DFT-PBEsol gives Th2Cu [I4/mcm] a coherence length without defects of 96 nm, a product of λ and the phonons' mean square energy of 69 meV², a spread of the superconducting gap over the Fermi surface of 23 %, a London penetration depth without defects of 60 nm and a logarithmic mean energy of the phonons that couple of 8.4 meV.
DFT-PBEsol predicts that trigonal Pd2AgH2 [P3m1] has a coherence length without defects of 6206 nm, a product of λ and the phonons' mean square energy of 1423 meV², a London penetration depth without defects of 34 nm and a logarithmic mean energy of the phonons that couple of 17.1 meV.
DFT-PBEsol predicts that LiIrIn2 [Fm-3m] has a coherence length without defects of 6927 nm, a product of λ and the phonons' mean square energy of 89 meV², a London penetration depth without defects of 33 nm and a logarithmic mean energy of the phonons that couple of 10.1 meV.